transition-state theory on HSE06-D3(BJ)//r2SCAN+rVV10 predicts that the reaction Hf(NMe2)4 → HfC8H24N4(H)* (in which the surface's O-H bond parts, with what it took from the surface in brackets; Hf(NMe2)4 = tetrakis(dimethylamido)hafnium) at a full inhibitor layer of (3-aminopropyl)triethoxysilane (bound by APTES + H* → SiC7H18NO2* + C2H6O; 1.7 per nm²), less one molecule per cell, on non-crystalline HfO2 with 6.7 surface OH groups per square nanometer (1.19 nm² cell, gas at 10 Pa) (remark: not checked against measurements; from a constrained structure, not a true saddle; one patch of a glass that a learned potential made; the product can fall back, so it assumes a further step that takes 1 s; the reference layer relaxed to a lower form; with estimated vibrations) has a log10 of the net rate per site in s⁻¹ at 150 °C, ignoring competing reactions of 4.0, a log10 of the net rate per site in s⁻¹ at 250 °C, ignoring competing reactions of -0.1 and a log10 of the net rate per site in s⁻¹ at 350 °C, ignoring competing reactions of -3.4.

transition-state theory on optB88-vdW//r2SCAN+rVV10 predicts that the reaction [C4H9S]* + Ta(NtBu)(NMe2)3 → NMe2* + [C4H9S]Ta(NtBu)(NMe2)2 (Ta(NtBu)(NMe2)3 = (tert-butylimido)tris(dimethylamido)tantalum) at a full inhibitor layer of butanethiol (bound by BuSH → C4H9S* + ½ H2; 6.1 per nm²), less one molecule per cell, on bare tungsten(110) (1.48 nm² cell, gas at 10 Pa) (remark: not checked against measurements; from a constrained structure, not a true saddle; the final products' energy is unknown; the reference layer relaxed to a lower form; with estimated vibrations) has a log10 of the net rate per site in s⁻¹ at 150 °C, ignoring competing reactions of -69.5, a log10 of the net rate per site in s⁻¹ at 250 °C, ignoring competing reactions of -57.5 and a log10 of the net rate per site in s⁻¹ at 350 °C, ignoring competing reactions of -49.4.

r2SCAN+rVV10 gives the reaction Ru(PhEt)(Et-chd) → C16H21Ru* + H* (by C-H scission; Ru(PhEt)(Et-chd) = (1-ethyl-1,4-cyclohexadiene)(ethylbenzene)ruthenium) on TiN(111), with a full layer of O in the places of the next N, and H on one O in three (0.93 nm² cell) (remark: crowded by its periodic images) a Bader charge of the reacting C atom at the transition state of -0.07 e and a Bader charge of the reacting H atom at the transition state of 0.59 e.

HSE06-D3(BJ)//r2SCAN+rVV10 gives the reaction O-[C3H9Si]* + HfCl4 → O-HfCl3* + [C3H9Si]Cl at a full inhibitor layer of (dimethylamino)trimethylsilane (bound by SiMe3(NMe2) + H* → SiC3H9* + C2H7N; 2.5 per nm²) on α-cristobalite SiO2(101) with 4.9 single silanols per nm² (1.63 nm² cell) (remark: not checked against measurements) a transition-state level, with the zero of energy at the separated reactants of 1.12 eV and a reaction energy from the separated reactants to the separated products of -0.33 eV.

transition-state theory on rev-vdW-DF2//r2SCAN+rVV10 predicts that the reaction [C6H5S]* + HfCl4 → Cl* + [C6H5S]HfCl3 at a full inhibitor layer of benzenethiol (bound by PhSH → C6H5S* + ½ H2; 5.4 per nm²) on bare Cu(111) (1.48 nm² cell, gas at 10 Pa) (remark: not checked against measurements; from a constrained structure, not a true saddle; the top may be a constrained point on the way into the layer; with estimated vibrations) has an Arrhenius activation energy of the reaction from the adsorbed state at 250 °C of 1.25 eV, a log10 of the rate constant from the adsorbed state in s⁻¹ at 250 °C of 0.7, a log10 of the reverse rate constant in s⁻¹ at 250 °C of 7.2 and a log10 of the reaction probability at 250 °C of -13.7.

transition-state theory on r2SCAN+rVV10 gives the reaction Ru(tmm)(CO)3 → Ru(tmm)(CO)2* + CO (Ru(tmm)(CO)3 = tricarbonyl(trimethylenemethane)ruthenium) at a full inhibitor layer of butylphosphonic acid (bound by BuPO3H2 + OH* → PC4H10O3* + H2O; 3.4 per nm²) on amorphous MoO3 with 4.1 × 10¹⁴ OH/cm² (model of Mo native oxide) (1.46 nm² cell, gas at 10 Pa) (remark: not checked against measurements; from a constrained structure, not a true saddle; one patch of a glass that a learned potential made; with estimated vibrations) a log10 of the first-order pre-exponential factor for reaction of the adsorbed species in s⁻¹ at 250 °C of 14.0 and a log10 of the rate constant from the adsorbed state in s⁻¹ at 250 °C of -7.9.

ωB97M-V//r2SCAN+rVV10 predicts that tetrakis(ethylmethylamido)hafnium adsorbed on (2×1)-reconstructed Si0.5Ge0.5(100) with each dimer atom capped by one H (1.22 nm² cell) (remark: not checked against measurements; crowded by its periodic images; one random arrangement of the alloy) has a molecular adsorption energy, E(surface + molecule) − E(surface) − E(molecule) of -1.01 eV.

transition-state theory on optB88-vdW//r2SCAN+rVV10 predicts that the reaction imidazole → C3H3N2* + H* (by C-H scission) on bare ruthenium(0001) (1.01 nm² cell, gas at 10 Pa) (remark: r2SCAN+rVV10 missed its lab check on sticking probabilities; a lower path may exist; assumes that the H is carried off) has a log10 of the net rate per site in s⁻¹ at 150 °C, ignoring competing reactions of 4.5, a log10 of the net rate per site in s⁻¹ at 250 °C, ignoring competing reactions of 4.4, a log10 of the net rate per site in s⁻¹ at 350 °C, ignoring competing reactions of 4.4 and a log10 of the net rate per site in s⁻¹ at 450 °C, ignoring competing reactions of 4.4.